According to GGA-PBE, ScBH (space group R-3m) has an energy of formation of -0.71 eV/atom.
According to r2SCAN+U, KBiFe2O5 (space group R3) has a density of 5.35 g/cm³ and an energy above competing phases of 70 meV/atom.